At the SCAN level, rock-salt LaTe (space group Fm-3m) shows a bulk modulus of 58 GPa. Experimentally, LaTe (Fm-3m) has a bulk modulus of 60.6 GPa.